Relaxed structures from a DFT study of interstitial H near the interface of Si3N4 on the polar faces of Al0.25Ga0.75N

They can include metastable forms and reference structures, such as a clean host or a free molecule. Learned potentials proposed many of the starting structures, and made any amorphous part.

A periodic cell (Al20Ga55H22N146Si50, charge +1), relaxed in r2SCAN:
293
Lattice="11.4786 0 0 -0.4415 11.4701 0 -0.3003 -0.2072 23.7841" pbc="T T T"
H 7.288 10.302 0.017
N 10.193 1.191 0.473
N 0.037 6.622 0.547
N 9.169 4.402 0.682
N 6.986 1.974 0.771
N 3.829 2.709 0.834
N 0.744 3.513 0.85
N 6.087 5.021 0.769
N 2.122 8.89 0.839
N 10.56 9.673 0.819
N 4.298 11.072 0.772
N 1.633 0.409 0.929
N 3.098 5.799 0.932
N 8.301 7.365 0.92
N 5.241 8.036 0.907
N 7.466 10.415 1.003
Ga 8.733 2.492 1.25
Ga 10.135 7.854 1.34
Al 9.248 10.96 1.318
Ga 6.537 0.273 1.424
Ga 3.352 0.889 1.442
Al 0.402 1.667 1.361
Ga 5.687 3.181 1.402
Ga 10.944 4.862 1.412
Ga 1.792 7.041 1.381
Al 0.837 10.183 1.413
Ga 2.579 4.094 1.462
Ga 7.831 5.567 1.452
Al 4.758 6.264 1.451
Ga 6.982 8.625 1.545
Ga 3.899 9.322 1.497
N 9.227 10.934 3.231
N 0.358 1.748 3.271
N 8.788 2.51 3.251
N 10.962 4.841 3.317
N 10.102 7.838 3.293
N 0.861 10.073 3.321
N 6.526 0.203 3.367
N 3.489 0.95 3.382
N 5.662 3.316 3.355
N 2.575 4.053 3.405
N 7.824 5.543 3.37
N 4.821 6.324 3.369
N 1.735 7.107 3.371
N 6.947 8.609 3.45
N 3.896 9.317 3.418
Ga 1.683 0.44 3.926
Ga 10.097 1.237 3.944
Ga 6.996 2.009 3.935
Al 3.041 5.825 3.931
Ga 10.548 9.646 3.932
Ga 3.902 2.75 3.989
Ga 0.805 3.512 3.969
Ga 9.199 4.282 3.956
Al 6.085 5.053 3.975
Ga -0.033 6.605 3.995
Ga 8.331 7.339 3.979
Al 5.215 8.074 4.014
Al 2.136 8.853 3.997
Ga 7.455 10.43 3.969
Ga 4.343 11.14 4.033
N 1.695 0.459 5.894
N 10.098 1.227 5.894
N 6.989 1.956 5.902
N 3.897 2.749 5.929
N 0.776 3.542 5.921
N 9.253 4.298 5.903
N 6.108 5.041 5.859
N 3 5.842 5.852
N -0.029 6.557 5.943
N 8.338 7.358 5.912
N 5.193 8.127 5.892
N 2.165 8.851 5.897
N 10.538 9.651 5.881
N 7.424 10.454 5.919
N 4.37 11.128 5.983
Al 6.549 0.212 6.53
Ga 8.763 2.498 6.514
Ga 5.671 3.258 6.534
Ga 2.571 4.049 6.524
Al 10.984 4.8 6.523
Ga 7.875 5.556 6.498
Ga 4.776 6.318 6.518
Al 1.723 7.094 6.492
Ga 10.115 7.872 6.531
Ga 6.979 8.642 6.502
Al 3.895 9.364 6.522
Ga 9.213 10.915 6.541
Ga 3.455 0.963 6.562
Ga 0.386 1.737 6.56
Ga 0.834 10.144 6.551
N 6.541 0.217 8.433
N 10.995 4.791 8.419
N 7.831 5.555 8.434
N 1.73 7.096 8.382
N 6.951 8.626 8.446
N 3.927 9.33 8.413
N 3.426 1.004 8.526
N 0.422 1.701 8.532
N 8.761 2.504 8.457
N 5.635 3.285 8.493
N 2.615 4.007 8.485
N 4.832 6.316 8.476
N 10.111 7.912 8.472
N 0.852 10.195 8.525
N 9.217 10.917 8.492
Ga 9.203 4.314 9.029
Al 6.112 5.034 9.048
Ga -0.036 6.604 9.024
Ga 8.32 7.361 9.013
Al 5.229 8.091 9.024
Ga 10.092 1.238 9.108
Ga 6.985 1.999 9.09
Al 3.903 2.759 9.101
Ga 0.845 3.519 9.131
Ga 3.026 5.815 9.085
Ga 2.159 8.858 9.106
Ga 7.433 10.409 9.076
Ga 4.313 11.137 9.057
Al 1.724 0.458 9.168
Ga 10.563 9.694 9.183
N 6.135 5.007 10.943
N -0.013 6.646 10.948
N 8.352 7.386 10.924
N 5.222 8.089 10.912
N 3.908 2.77 11.005
N 9.199 4.318 10.954
N 2.971 5.844 11.035
N 7.438 10.414 11.039
N 4.268 11.055 11
N 1.7 0.464 11.104
N 10.075 1.302 11.055
N 7.044 1.983 11.065
N 0.822 3.501 11.134
N 2.187 8.809 11.077
N 10.564 9.76 11.206
Ga 10.971 4.872 11.524
Ga 4.789 6.276 11.548
Ga 6.473 0.167 11.579
Al 8.79 2.584 11.577
Ga 5.678 3.237 11.625
Ga 7.866 5.627 11.579
Ga 10.107 7.906 11.599
Ga 6.993 8.602 11.556
Al 3.939 9.272 11.588
Ga 3.493 0.976 11.701
Al 0.356 1.715 11.655
Al 1.675 7.071 11.663
Ga 9.136 11.031 11.743
Ga 2.606 4.063 11.776
Ga 0.947 10.122 11.846
H 0.229 1.52 13.236
H 3.813 1.153 13.298
N 6.087 -0.014 13.409
N 8.939 2.956 13.387
N 10.798 5.21 13.458
N 8.08 5.786 13.498
N 5.007 6.117 13.452
N 1.405 7.153 13.542
N 10.008 7.828 13.499
N 6.992 8.296 13.451
N 4.072 8.703 13.539
N 5.572 3.152 13.719
N 2.95 4.281 13.656
N 9.014 0.011 13.795
N 1.579 9.84 13.806
H 6.544 3.393 13.946
H -0.012 4.54 13.868
Si 9.147 4.576 13.932
H 4.279 9.641 13.923
Si 8.409 7.428 14.001
Si 5.502 7.624 14.029
Si -0.203 6.847 14.115
Si 4.555 4.66 14.203
H 0.434 2.659 14.289
Si 2.399 8.353 14.27
H 9.31 10.982 14.342
Si 5.566 1.333 14.406
Si 6.951 11.19 14.469
Si 8.819 1.73 14.559
N 0.547 3.386 15.012
N 7.234 1.387 15.125
Si 2.169 3.901 15.113
Si 0.876 10.614 15.083
N 1.516 0.808 15.374
N 10.655 10.658 15.525
N 9.198 4.335 15.603
N 3.364 2.737 15.706
N 5.714 7.65 15.748
N 8.485 7.876 15.717
N 4.645 0.451 15.766
N 10.075 1.845 15.771
N 6.597 10.185 15.783
N 4.703 4.838 15.942
N -0.367 6.804 15.882
Si 10.606 3.466 16.024
N 2.848 8.067 15.964
Si -0.111 0.827 16.123
Si 3.016 1.177 16.14
H 9.037 5.131 16.204
N 1.945 5.261 16.246
Si 7.05 8.6 16.286
Si 4.406 7.899 16.745
N 1.27 10.028 16.738
Si 4.535 3.344 16.831
Si 9.816 7.587 16.753
Si 5.288 10.882 16.762
H 6.413 2.063 16.907
Si 3.437 5.385 17.049
Si 0.497 5.745 17.012
Si -0.391 10.222 17.138
Si 2.581 9.214 17.284
N 4.274 9.571 17.388
N 11.066 4.212 17.471
N 5.692 2.364 17.572
H 6.809 6.055 17.681
N 2.585 1.345 17.791
N 10.343 8.915 17.821
N -0.155 0.325 17.858
N 6.854 0.128 18.03
N 9.398 6.445 17.95
N 4.041 6.697 17.951
N 7.086 8.774 18.004
N 3.485 4.001 18.052
H 2.002 0.621 18.182
H 8.744 2.13 18.469
N 0.61 6.73 18.48
Si 7.919 5.997 18.645
Si 7.365 10.365 18.733
Si 2.659 2.731 18.787
H 1.003 8.871 18.76
Si 10.043 3.882 18.901
Si 5.915 1.285 19
N 9.623 2.204 18.976
N 1.959 8.863 19.141
N 8.344 4.432 19.189
Si 10.551 6.501 19.243
Si 10.351 0.693 19.278
N 8.971 10.673 19.361
Si 10.083 9.299 19.52
Si 6.493 8.132 19.565
Si 4.29 6.264 19.672
N 4.964 -0.057 19.801
N 1.273 3.01 19.814
N 10.908 4.962 19.942
Si 1.596 7.161 19.868
N 3.793 2.318 19.983
N 5.43 4.903 20.011
N 7.487 6.869 20.099
N 4.871 7.936 20.1
N 6.389 2.477 20.225
N 2.596 5.822 20.164
N 9.897 7.768 20.187
N 6.629 9.76 20.17
Si 7.109 4.041 20.295
N 2.131 0.336 20.38
Si 1.086 4.606 20.491
N -0.043 9.887 20.488
Si 1.69 10.113 20.52
Si 3.772 0.762 20.646
Si 4.888 3.376 20.612
Si 4.787 9.756 20.647
Si 1.107 1.604 20.921
N 10.974 0.928 20.998
H -0.413 10.721 20.977
Si 8.68 7.37 21.333
N 0.702 7.345 21.431
H 0.164 8.21 21.374
N 3.122 9.859 21.513
Si 7.25 10.099 21.775
N 8.351 0.284 22.014
N 7.343 4.316 22.032
N 0.755 4.815 22.194
N 9.535 6.025 22.221
N 8.197 8.753 22.169
N 4.062 0.936 22.325
N 4.505 3.644 22.267
N 5.514 10.148 22.251
H 7.55 0.828 22.361
Si 9.792 1.25 22.391
N 1.659 2.299 22.398
N 10.1 3.027 22.381
H 5.469 6.134 22.391
Si -0.181 6.224 22.531
Si 8.948 4.395 22.697
Si 5.761 4.745 22.806
Si 4.044 10.829 22.817
Si 3.419 2.412 22.902
Si 0.357 3.337 22.918
H 1.899 8.658 23.602
H 10.208 9.445 23.579
H 7.941 7.308 23.694
H 4.97 7.884 23.67

A periodic cell (Al20Ga55H22N146Si50, charge +1), relaxed in r2SCAN:
293
Lattice="11.4786 0 0 -0.4415 11.4701 0 -0.3003 -0.2072 23.7841" pbc="T T T"
H 7.274 10.317 0.021
N 10.199 1.206 0.473
N 0.042 6.634 0.548
N 9.177 4.413 0.684
N 6.991 1.984 0.776
N 3.836 2.721 0.836
N 0.751 3.526 0.842
N 6.091 5.031 0.772
N 2.127 8.902 0.842
N 10.564 9.685 0.821
N 4.305 11.085 0.778
N 1.638 0.422 0.935
N 3.102 5.81 0.932
N 8.306 7.374 0.921
N 5.245 8.047 0.91
N 7.47 10.426 1.005
Ga 8.738 2.501 1.252
Ga 10.139 7.866 1.343
Al 9.251 10.971 1.317
Ga 6.54 0.283 1.429
Ga 3.358 0.899 1.443
Al 0.408 1.681 1.36
Ga 5.692 3.191 1.406
Ga 10.952 4.872 1.413
Ga 1.798 7.054 1.384
Al 0.842 10.194 1.415
Ga 2.584 4.105 1.463
Ga 7.836 5.577 1.454
Al 4.762 6.275 1.454
Ga 6.987 8.636 1.548
Ga 3.904 9.335 1.5
N 9.229 10.942 3.232
N 0.36 1.758 3.272
N 8.791 2.519 3.253
N 10.966 4.849 3.318
N 10.105 7.847 3.296
N 0.863 10.082 3.323
N 6.529 0.211 3.372
N 3.491 0.959 3.385
N 5.664 3.324 3.359
N 2.578 4.062 3.406
N 7.826 5.551 3.372
N 4.823 6.332 3.372
N 1.738 7.116 3.373
N 3.898 9.325 3.422
N 6.949 8.617 3.453
Ga 1.686 0.449 3.927
Ga 10.1 1.246 3.945
Ga 6.999 2.017 3.938
Al 3.043 5.833 3.934
Ga 10.55 9.655 3.934
Ga 3.904 2.758 3.992
Ga 0.807 3.521 3.971
Ga 9.202 4.29 3.958
Al 6.088 5.061 3.978
Ga -0.031 6.614 3.997
Ga 8.333 7.347 3.982
Al 5.217 8.082 4.017
Al 2.138 8.861 3.999
Ga 7.457 10.438 3.972
Ga 4.345 11.148 4.037
N 1.695 0.464 5.896
N 10.099 1.232 5.896
N 6.99 1.962 5.906
N 3.897 2.755 5.932
N 0.777 3.547 5.924
N 9.254 4.303 5.905
N 6.108 5.047 5.862
N 2.999 5.848 5.855
N -0.029 6.562 5.946
N 8.338 7.363 5.916
N 5.192 8.133 5.895
N 2.165 8.856 5.9
N 10.538 9.655 5.884
N 7.424 10.459 5.923
N 4.37 11.133 5.987
Al 6.549 0.216 6.533
Ga 8.764 2.502 6.517
Ga 5.671 3.263 6.536
Ga 2.571 4.055 6.527
Al 10.984 4.806 6.526
Ga 7.875 5.561 6.501
Ga 4.776 6.324 6.521
Al 1.722 7.1 6.497
Ga 10.115 7.878 6.535
Ga 6.978 8.647 6.506
Al 3.894 9.369 6.526
Ga 9.213 10.92 6.544
Ga 3.455 0.968 6.566
Ga 0.387 1.741 6.562
Ga 0.834 10.149 6.554
N 6.538 0.218 8.437
N 10.993 4.795 8.423
N 7.829 5.557 8.437
N 1.727 7.1 8.387
N 3.923 9.332 8.417
N 3.424 1.005 8.529
N 0.42 1.703 8.535
N 8.76 2.505 8.459
N 5.633 3.287 8.495
N 2.613 4.01 8.488
N 4.829 6.319 8.48
N 10.108 7.914 8.478
N 6.947 8.628 8.451
N 0.849 10.197 8.529
N 9.214 10.918 8.496
Ga 9.201 4.315 9.03
Al 6.109 5.036 9.05
Ga -0.037 6.607 9.03
Ga 8.316 7.363 9.016
Al 5.223 8.094 9.03
Ga 10.09 1.239 9.111
Ga 6.983 2 9.092
Al 3.901 2.76 9.102
Ga 0.843 3.52 9.133
Ga 3.022 5.818 9.09
Ga 2.156 8.861 9.115
Ga 7.43 10.41 9.08
Ga 4.31 11.138 9.063
Al 1.721 0.458 9.174
Ga 10.561 9.696 9.188
N 6.129 5.005 10.945
N 8.345 7.385 10.928
N 5.211 8.091 10.919
N 3.905 2.768 11.004
N 9.195 4.316 10.957
N 2.965 5.845 11.04
N -0.016 6.647 10.956
N 7.433 10.412 11.043
N 4.262 11.053 11.006
N 1.694 0.461 11.109
N 10.072 1.298 11.058
N 7.041 1.981 11.067
N 0.817 3.499 11.136
N 2.18 8.81 11.088
N 10.561 9.758 11.212
Ga 10.967 4.87 11.523
Ga 6.467 0.166 11.583
Al 8.787 2.58 11.577
Ga 5.674 3.234 11.626
Ga 7.86 5.623 11.578
Ga 4.784 6.276 11.552
Ga 10.099 7.906 11.599
Ga 6.983 8.601 11.56
Al 3.929 9.272 11.606
Ga 3.488 0.975 11.706
Al 0.353 1.713 11.658
Al 1.673 7.073 11.677
Ga 9.132 11.027 11.746
Ga 2.604 4.06 11.772
Ga 0.943 10.121 11.864
H 0.227 1.52 13.239
H 3.796 1.149 13.299
N 6.082 -0.018 13.413
N 8.943 2.944 13.388
N 10.79 5.206 13.459
N 8.071 5.774 13.5
N 5.001 6.112 13.454
N 9.99 7.824 13.5
N 6.975 8.288 13.453
N 1.396 7.151 13.558
N 4.056 8.694 13.565
N 5.57 3.145 13.721
N 2.949 4.268 13.652
N 9.012 -0.006 13.801
N 1.574 9.83 13.827
H 6.542 3.387 13.947
H -0.016 4.539 13.866
Si 9.141 4.566 13.93
H 4.264 9.631 13.949
Si 8.39 7.418 13.996
Si 5.486 7.619 14.04
Si -0.215 6.847 14.104
Si 4.553 4.654 14.201
H 0.427 2.648 14.275
Si 2.386 8.347 14.317
H 9.308 10.966 14.347
Si 5.569 1.329 14.415
Si 6.945 11.18 14.475
Si 8.818 1.714 14.557
N 0.543 3.372 15.004
N 7.235 1.381 15.125
Si 2.172 3.874 15.103
Si 0.893 10.597 15.118
N 1.518 0.798 15.384
N 9.195 4.318 15.602
N 10.668 10.636 15.551
N 3.366 2.73 15.708
N 8.455 7.864 15.711
N 4.647 0.452 15.771
N 10.074 1.82 15.771
N 5.687 7.652 15.757
N 6.586 10.181 15.79
N 4.701 4.835 15.938
N -0.387 6.798 15.88
Si 10.597 3.435 16.01
N 2.803 8.054 16.022
Si -0.109 0.807 16.131
Si 3.02 1.17 16.146
H 9.029 5.108 16.209
N 1.945 5.24 16.233
Si 7.026 8.596 16.293
Si 9.778 7.592 16.741
Si 4.373 7.923 16.75
Si 4.536 3.344 16.832
N 1.287 10.022 16.777
Si 5.275 10.876 16.774
H 6.417 2.065 16.912
Si 0.469 5.677 16.934
Si 3.441 5.391 17.042
Si -0.364 10.216 17.17
N 4.264 9.576 17.401
N 11.069 4.201 17.453
Si 2.546 9.196 17.455
N 5.696 2.369 17.576
H 6.813 6.028 17.694
N 2.589 1.351 17.794
N 10.339 8.901 17.816
N -0.147 0.327 17.87
N 9.394 6.446 17.949
H 0.54 7.723 17.936
N 6.856 0.129 18.031
N 4.049 6.696 17.951
N 7.094 8.771 18.01
N 3.486 4.008 18.05
H 2.021 0.622 18.197
N 0.604 6.819 18.406
H 8.733 2.167 18.57
Si 7.92 5.993 18.66
Si 7.369 10.368 18.735
Si 2.673 2.733 18.791
Si 10.081 3.896 18.91
Si 5.916 1.286 19.005
N 9.659 2.224 18.988
N 8.387 4.447 19.228
Si 10.525 6.536 19.247
N 2.091 8.841 19.206
Si 10.366 0.697 19.288
N 8.979 10.681 19.359
Si 10.106 9.32 19.521
Si 6.504 8.136 19.576
Si 4.3 6.276 19.661
N 4.978 -0.056 19.808
N 1.297 3.032 19.826
N 11.007 5.028 19.872
Si 1.662 7.296 19.928
N 3.819 2.312 19.975
N 5.437 4.908 20.009
N 2.564 5.855 20.136
N 7.503 6.874 20.106
N 4.894 7.925 20.12
N 6.41 2.483 20.226
N 9.904 7.79 20.194
N 6.641 9.762 20.175
Si 7.126 4.045 20.311
N 2.144 0.332 20.367
Si 1.154 4.647 20.491
N -0.028 9.899 20.475
Si 1.717 10.086 20.452
Si 4.903 3.377 20.611
Si 3.779 0.755 20.652
Si 4.785 9.752 20.66
Si 1.127 1.603 20.919
N 10.989 0.938 21.005
H -0.386 10.72 20.985
Si 8.688 7.38 21.342
H 0.183 8.258 21.411
N 0.717 7.387 21.456
N 3.136 9.88 21.53
Si 7.257 10.106 21.78
N 8.366 0.292 22.014
N 7.351 4.327 22.042
N 0.768 4.834 22.185
N 9.556 6.028 22.204
N 8.205 8.758 22.179
N 4.075 0.949 22.329
N 4.511 3.655 22.264
N 5.527 10.155 22.26
H 7.564 0.835 22.362
Si 9.805 1.26 22.389
N 1.672 2.309 22.396
N 10.111 3.044 22.371
H 5.478 6.144 22.392
Si -0.165 6.242 22.534
Si 8.959 4.404 22.701
Si 5.765 4.756 22.809
Si 4.05 10.837 22.819
Si 3.429 2.42 22.904
Si 0.371 3.353 22.908
H 1.905 8.676 23.606
H 10.213 9.456 23.581
H 7.943 7.325 23.695
H 4.974 7.897 23.674

A periodic cell (Al20Ga55H22N146Si50, charge -1), relaxed in r2SCAN:
293
Lattice="11.4786 0 0 -0.4415 11.4701 0 -0.3003 -0.2072 23.7841" pbc="T T T"
H 7.261 10.248 0.004
N 10.176 1.178 0.465
N 9.124 4.344 0.702
N 4.271 11.044 0.737
N 6.952 1.944 0.782
N 3.813 2.695 0.826
N 0.725 3.487 0.844
N 6.061 5.004 0.772
N -0.075 6.468 0.82
N 5.216 8.01 0.907
N 2.079 8.841 0.94
N 10.528 9.637 0.908
N 1.609 0.369 0.954
N 3.055 5.779 1
N 8.279 7.338 0.954
N 7.439 10.388 0.99
Ga 8.705 2.451 1.232
Al 0.386 1.645 1.335
Al 9.23 10.927 1.29
Ga 6.501 0.234 1.395
Ga 3.334 0.86 1.411
Ga 5.662 3.162 1.394
Ga 1.722 7.004 1.446
Ga 10.113 7.821 1.423
Ga 2.543 4.062 1.468
Ga 10.888 4.756 1.497
Ga 7.81 5.537 1.459
Al 4.726 6.244 1.455
Ga 6.957 8.6 1.538
Ga 3.85 9.29 1.461
Al 0.806 10.138 1.451
N 9.193 10.913 3.228
N 0.332 1.724 3.266
N 8.755 2.479 3.253
N 6.496 0.173 3.352
N 3.469 0.926 3.368
N 5.636 3.294 3.355
N 2.546 4.017 3.42
N 10.923 4.774 3.397
N 7.797 5.514 3.385
N 4.8 6.301 3.38
N 1.702 7.07 3.442
N 10.062 7.814 3.372
N 3.871 9.293 3.409
N 0.83 10.058 3.368
N 6.917 8.586 3.452
Ga 1.661 0.421 3.91
Ga 10.07 1.211 3.93
Ga 6.967 1.977 3.914
Al 3.017 5.793 3.929
Ga 10.514 9.631 3.941
Ga 3.88 2.72 3.979
Ga 0.781 3.47 3.99
Ga 9.156 4.24 3.979
Al 6.059 5.029 3.973
Ga -0.071 6.562 4.017
Ga 8.292 7.314 3.994
Al 5.185 8.056 4.005
Al 2.112 8.829 3.996
Ga 7.428 10.409 3.953
Ga 4.316 11.109 4.014
N 1.675 0.444 5.89
N 10.076 1.207 5.889
N 6.964 1.932 5.892
N 3.878 2.724 5.925
N 0.758 3.514 5.941
N 9.22 4.272 5.925
N 6.083 5.018 5.859
N 2.982 5.812 5.858
N 8.303 7.336 5.929
N 5.167 8.107 5.888
N 2.146 8.832 5.903
N 10.511 9.636 5.895
N 7.398 10.436 5.911
N -0.057 6.53 5.968
N 4.348 11.107 5.973
Al 6.524 0.191 6.516
Ga 8.736 2.47 6.508
Ga 5.65 3.234 6.523
Ga 2.554 4.024 6.52
Al 10.959 4.774 6.524
Ga 7.845 5.534 6.499
Ga 4.754 6.298 6.509
Al 1.702 7.072 6.478
Ga 10.088 7.854 6.524
Ga 6.95 8.627 6.494
Al 3.872 9.347 6.512
Ga 0.812 10.127 6.535
Ga 9.186 10.898 6.533
Ga 3.435 0.94 6.551
Ga 0.364 1.711 6.556
N 6.52 0.203 8.423
N 8.74 2.485 8.45
N 10.976 4.771 8.419
N 7.807 5.539 8.432
N 1.714 7.08 8.369
N 6.929 8.617 8.439
N 3.91 9.317 8.402
N 3.408 0.986 8.515
N 0.401 1.683 8.526
N 5.617 3.269 8.483
N 2.599 3.989 8.481
N 4.815 6.302 8.468
N 10.09 7.898 8.467
N 0.833 10.18 8.51
N 9.193 10.904 8.485
Ga 9.181 4.297 9.015
Al 6.09 5.018 9.041
Ga -0.052 6.589 9.004
Ga 8.297 7.347 8.995
Al 5.208 8.078 9.012
Ga 10.072 1.222 9.099
Ga 6.965 1.984 9.081
Al 3.887 2.74 9.09
Ga 0.829 3.5 9.12
Ga 3.009 5.801 9.072
Ga 2.14 8.844 9.088
Ga 7.412 10.398 9.069
Ga 4.295 11.122 9.05
Al 1.705 0.44 9.155
Ga 10.545 9.684 9.166
N 9.182 4.31 10.935
N 6.117 4.995 10.934
N -0.024 6.638 10.925
N 8.33 7.375 10.901
N 5.204 8.082 10.895
N 10.059 1.294 11.04
N 3.897 2.753 10.985
N 2.958 5.837 11.016
N 7.422 10.41 11.03
N 4.255 11.045 10.99
N 1.678 0.451 11.075
N 7.031 1.977 11.051
N 0.811 3.488 11.119
N 2.175 8.802 11.051
N 10.549 9.755 11.181
Ga 10.959 4.861 11.497
Ga 4.773 6.272 11.537
Ga 6.976 8.594 11.537
Ga 6.455 0.165 11.572
Al 0.343 1.701 11.636
Al 8.778 2.578 11.561
Ga 5.66 3.224 11.615
Ga 7.85 5.618 11.565
Al 1.664 7.07 11.643
Ga 10.087 7.9 11.56
Al 3.922 9.265 11.577
Ga 3.465 0.961 11.699
Ga 9.125 11.024 11.737
Ga 2.601 4.051 11.754
Ga 0.935 10.113 11.833
H 0.213 1.502 13.212
H 3.7 1.121 13.271
N 6.095 0.027 13.405
N 8.943 2.959 13.363
N 10.788 5.212 13.413
N 5.005 6.127 13.433
N 9.985 7.835 13.449
N 6.983 8.295 13.422
N 8.071 5.781 13.479
N 1.393 7.174 13.509
N 4.065 8.712 13.517
N 2.967 4.276 13.616
N 5.583 3.154 13.706
N 9.032 0.014 13.769
H -0.02 4.551 13.843
N 1.573 9.858 13.758
H 6.558 3.405 13.912
Si 9.148 4.58 13.912
H 4.269 9.647 13.909
Si 8.397 7.428 13.98
Si 5.496 7.635 14.018
Si -0.221 6.857 14.056
Si 4.563 4.669 14.187
H 0.435 2.67 14.259
Si 2.386 8.371 14.268
H 9.33 10.991 14.329
Si 5.616 1.365 14.435
Si 6.971 11.202 14.449
Si 8.847 1.737 14.541
N 0.549 3.413 14.962
Si 0.892 10.655 15.038
N 7.271 1.4 15.119
Si 2.181 3.904 15.072
N 1.527 0.854 15.329
N 10.672 10.678 15.489
N 9.203 4.332 15.581
N 10.097 1.852 15.743
N 3.382 2.764 15.679
N 5.715 7.671 15.726
N 8.48 7.868 15.685
N 4.674 0.504 15.753
N -0.402 6.785 15.787
N 6.633 10.201 15.757
N 4.723 4.86 15.917
N 2.833 8.1 15.949
Si 10.617 3.469 16.005
Si -0.094 0.832 16.11
Si 3.017 1.213 16.128
H 9.041 5.125 16.187
N 1.973 5.274 16.159
Si 7.061 8.61 16.274
Si 9.828 7.592 16.713
Si 4.393 7.956 16.707
N 1.306 10.085 16.654
Si 5.323 10.911 16.739
Si 4.542 3.374 16.82
H 6.444 2.122 16.904
Si 0.506 5.744 16.888
Si 3.444 5.423 17.009
Si -0.339 10.219 17.109
Si 2.575 9.282 17.324
N 4.304 9.622 17.293
N -0.377 4.222 17.431
N 5.709 2.405 17.557
H 6.881 6.062 17.703
N -0.128 0.333 17.824
N 2.56 1.422 17.767
N 10.34 8.925 17.753
N 9.458 6.46 17.93
N 4.037 6.739 17.916
N 6.89 0.161 18.001
N 3.491 4.047 18.022
N 7.12 8.797 17.983
H 2.014 0.683 18.185
N 0.662 6.76 18.247
H 8.803 2.196 18.528
Si 8 6.019 18.663
Si 7.405 10.393 18.71
Si 2.661 2.797 18.795
Si 10.134 3.934 18.914
Si 5.933 1.31 18.98
N 9.716 2.244 18.973
N 2.211 8.967 19.005
N 8.412 4.453 19.218
Si 10.677 6.582 19.182
Si 10.402 0.699 19.267
N 9.014 10.683 19.33
Si 1.75 7.338 19.432
Si 10.151 9.299 19.469
Si 6.557 8.153 19.559
Si 4.317 6.302 19.655
N 4.995 -0.025 19.764
N 3.836 2.334 19.938
N 1.32 3.12 19.863
N 11.001 5.068 19.907
N 5.456 4.926 19.998
N 2.607 5.94 20.083
N 7.565 6.904 20.095
N 4.942 7.944 20.078
N 6.662 9.793 20.142
N 6.422 2.499 20.204
N 9.99 7.777 20.187
N 2.151 0.365 20.342
Si 7.141 4.063 20.29
N 0.03 9.92 20.329
Si 1.752 10.085 20.335
Si 1.148 4.784 20.545
Si 3.785 0.771 20.617
Si 4.915 3.393 20.593
H 0.852 7.546 20.563
Si 4.807 9.767 20.609
Si 1.14 1.648 20.909
H -0.325 10.685 20.915
N 11.011 0.954 20.992
Si 8.758 7.396 21.35
N 3.158 9.894 21.438
H 0.037 8.433 21.788
Si 7.273 10.119 21.753
N 8.374 0.314 21.976
N 7.327 4.296 22.04
N 4.502 3.656 22.249
N 0.714 4.984 22.249
N 8.203 8.774 22.153
N 5.531 10.173 22.222
H 7.564 0.869 22.275
N 4.059 0.95 22.306
N 9.469 6.016 22.299
Si 9.819 1.27 22.363
N 1.665 2.37 22.394
N 10.109 3.056 22.376
H 5.474 6.136 22.402
N 0.166 7.934 22.649
Si 8.929 4.393 22.711
Si 5.759 4.743 22.801
Si -0.322 6.382 22.812
Si 4.033 10.821 22.766
Si 3.413 2.423 22.886
Si 0.361 3.44 22.899
H 7.966 7.261 23.723
H 4.948 7.847 23.669
H 1.558 8.513 23.701
H 10.371 9.249 23.682
